Simulation summary

Task: estimate the r²SCAN result for Se (Pbam, no. 55) (remark: doubtful: it includes the strain energy of another functional's geometry).
Answer: energy relative to the C2/m structure -27.01 meV/atom